Computed values

crystal, symmetry, case, functional, remark, result
cubic W, "Im-3m, no. 229", "[001]-oriented step edge on the (110) face, unreconstructed, one layer high, from the vicinal (750) surface with terraces 13.4 Å wide", PBEsol, the same calculation in r2SCAN+rVV10 missed its lab check, formation energy per step-edge period 934 meV; step formation energy β per unit length 295.9 meV/Å
gas-phase dissociative ionization e⁻ + SiF2(OMe) → SiF(OMe) + F⁺ + 2 e⁻, -, -, PBE0-D3(BJ)//ωB97X-D3(BJ), not checked against measurements, thermodynamic energy threshold E_thr at 0 K 21.92 eV
hydroxylated m-HfO2(-111) slab with 2.3 singly coordinated and 2.3 bridge-bonded OH groups per nm² of surface, -, "O atom (in C5MoO5; bonded to C, and to Hf of the surface; one of 2 alike) of the adsorbed product of the step Mo(CO)6 → Mo(CO)5* + CO, coverage 0.76 per nm²", r2SCAN ΔSCF on r2SCAN+rVV10 geometries, not checked against measurements; the product may have lower forms, core-level O 1s binding-energy shift (relative to O bonded to C in gaseous hexacarbonylmolybdenum) -1.35 eV; initial-state part of the O 1s shift (relative to O bonded to C in gaseous hexacarbonylmolybdenum) -0.17 eV; final-state (screening) part of the O 1s shift (relative to O bonded to C in gaseous hexacarbonylmolybdenum) -1.18 eV
melt-quenched amorphous InGaZnO4 (quench rate 270 K/ps), -, "O atom (bonded to 2 Ga and 2 Zn; 3.97 Å from the defect) at an O vacancy (charge +2; the missing O was bonded to 3 In and 1 Zn; nearest metals In at 1.8 Å, Zn at 2.2 Å, In at 2.4 Å, In at 2.6 Å and Zn at 3.3 Å)", HSE06 on r2SCAN geometries, such values missed their lab check; a learned potential made the glass; includes a lasting rearrangement of the glass, ¹⁷O NMR quadrupolar coupling parameter C_Q -3.21 MHz
Rh2Sb, Pnma, "r2SCAN structure, axes b < a < c", LAK + Boltzmann transport with a constant mean free path, not checked against measurements, "transverse orbital magnetoresistance Δρ/ρ at Bλ = 100 T nm (averaged over three axes) 1.9 %; transverse orbital magnetoresistance Δρ/ρ at Bλ = 1000 T nm (averaged over three axes) 57 %; relative resistivity change from orbital motion in a longitudinal magnetic field, averaged over three axes at Bℓ = 100 T nm 0.86 %; relative resistivity change from orbital motion in a longitudinal magnetic field, averaged over three axes at Bℓ = 1000 T nm 17 %"
orthorhombic ScNiSn, "Pnma, no. 62", "r2SCAN structure, axes b < a < c", LAK + Boltzmann transport with a constant mean free path, not checked against measurements, "transverse orbital magnetoresistance Δρ/ρ at Bλ = 100 T nm (averaged over three axes) 1.9 %; transverse orbital magnetoresistance Δρ/ρ at Bλ = 1000 T nm (averaged over three axes) 38 %; relative resistivity change from orbital motion in a longitudinal magnetic field, averaged over three axes at Bℓ = 100 T nm 1.0 %; relative resistivity change from orbital motion in a longitudinal magnetic field, averaged over three axes at Bℓ = 1000 T nm 18 %"
Ni3Al, Pm-3m, "F trapped at a vacancy of Al, F next to 1 Al and 2 Ni, one Ni atom moved from its own site to a site of Al", PBEsol on rescaled r2SCAN geometries, "not checked against measurements; run without spin, though r2SCAN would give the crystal moments", "binding energy of interstitial fluorine to the vacancy excluding ZPE (positive for attraction) 2.74 eV; F–vacancy binding energy (relative to interstitial F, positive for attraction, with r2SCAN ZPE correction) 2.78 eV"
amorphous SiO2 film surface with an areal OH density of 4.1/nm², -, "benzoic acid adsorbed, 1.45 nm² cell", r2SCAN+rVV10, not checked against measurements; one patch of a glass that a learned potential made; the slab has a lower form, "adsorption energy for molecular (undissociated) adsorption, negative if favorable -1.45 eV"
"bare C54-TiSi2(001) versus methylated amorphous SiO2 (a model of SiOCH), with 2.8 Si-CH3 and 1.4 OH per nm²", -, "initial uptake of tricarbonyl(trimethylenemethane)ruthenium after the inhibitor bis(dimethylamino)dimethylsilane (100 Pa; a full layer wherever it stays), precursor at 10 Pa", transition-state theory on r2SCAN+rVV10 (no better than guessing on published processes), "this method missed its lab check on sticking probabilities; first steps on ideal surfaces, not a film's selectivity; one patch of a glass that a learned potential made; the limits are for a further step that takes 1 s or no time; the slab has a lower form; the slab may have a lower form; this approach missed its lab check on selectivity; uptake on SiOCH may be too high; uptake on TiSi2(001) may be too high", "lower bound on log₁₀(r_TiSi2(001)/r_SiOCH) at 150 °C -15.8; log10 of the TiSi2(001)/SiOCH uptake rate ratio, upper limit, at 150 °C -14.5"
perovskite cell of 8 SrHfO3 units with co-substitution of 1 Hf by Nb and 1 O by N, -, "lowest arrangement found, stress-free, space group P1", PBEsol, not checked against measurements, theoretical band-gap energy 2.78 eV
clean Co(0001) surface, -, "inhibitor layer of ethanol (bound by EtOH → C2H5O* + ½ H2), 1.47 nm² cell", RPBE//r2SCAN+rVV10, r2SCAN+rVV10 missed its lab check on layers' densities and losses, reaction energy per added molecule from 0 to 0.7 per nm² -0.02 eV; reaction energy per added molecule from 0.7 to 1.4 per nm² 0.02 eV; reaction energy per added molecule from 1.4 to 2 per nm² 0.11 eV; reaction energy per added molecule from 2 to 2.7 per nm² 0.09 eV; reaction energy per added molecule from 2.7 to 3.4 per nm² 0.44 eV; reaction energy per added molecule from 3.4 to 4.1 per nm² 0.19 eV
a shorted capacitor of polar (Pca21) Hf0.5Zr0.5O2 (001) between Ti-ended TiN(111) electrodes, -, "8 cation planes thick, ordered alloy, rock-salt TiN strained to fit the film, abrupt single-domain model, polarization counted from cubic fluorite, with 1/2 F added for each outermost cation at its top interface, polarized away from the top interface", r2SCAN+rVV10, not checked against measurements, Pz(mid-film structure) − Pz(cubic fluorite) at zero field 52.9 μC/cm2; electric displacement at the centre of the film 52.8 μC/cm2; out-of-plane strain εzz in the middle of the film (vs. bulk at the same in-plane lattice constants) 0.1 %; mean out-of-plane polar cation–anion off-centring in the bulk material 0.29 Å
amorphous Ga-Zn oxide (Ga:Zn = 2:1), -, "Ga atom (with a share of the trapped electrons; neighbours O at 1.88, 1.92 and 1.93 Å; nearest metal Ga at 2.57 Å; 1.58 Å from the defect) at an O vacancy (charge 0; the missing O was bonded to 3 Ga; nearest metals Ga at 1.6 Å, Ga at 1.7 Å, Ga at 2.4 Å, Ga at 2.8 Å and Zn at 3.1 Å)", r2SCAN, not checked against measurements; a learned potential made the glass; includes a lasting rearrangement of the glass; with the core hole its sign may differ, "initial-state Ga 1s core-level binding energy shift relative to the Ga average in the defect-free film -0.64 eV; initial-state contribution to the Ga 1s binding energy shift, referenced to the same atom with no defect present -0.33 eV"
gas-phase reaction HfHF⁻ → HfF⁻ + H, -, -, ωB97M-V//ωB97X-D3(BJ), not checked against measurements, dissociation energy (T = 0 K) 3.32 eV
Si + Si system (two neutral atoms in free space), -, "lowest electronic state found, relative to the separate atoms", scalar-relativistic Hartree-Fock, not checked against measurements, interaction energy ΔE_int at 0.125 Å 10041.7 eV; interaction energy ΔE_int at 0.15 Å 7389.9 eV; interaction energy ΔE_int at 0.2 Å 4329.5 eV; interaction energy ΔE_int at 0.25 Å 2721.9 eV; interaction energy ΔE_int at 0.3 Å 1819.8 eV; interaction energy ΔE_int at 0.35 Å 1288.1 eV
"layer-ordered wurtzite AlN with In on 25% of cation sites, all in every second (0001) cation layer", -, "stress-free, Al36In12N48 cell", r2SCAN+rVV10, -, longitudinal wave velocity along the c axis at constant electric displacement 9.12 km/s